At the r2SCAN+rVV10 level, fluorinated anatase TiO2(101), with 5.2 terminal F and 5.2 bridging F per nm², after adsorbing 3.4 HF per nm² (1.16 nm² cell) (remark: a rebuilt layer, which a real surface needn't reach) shows a broken back-bond count per simulation cell of 5.